DFT results

Zr5ZnPb3 (P63/mcm)
functional: LAK
density of states within about 0.4 eV of the Fermi level: 0.638 states/eV per atom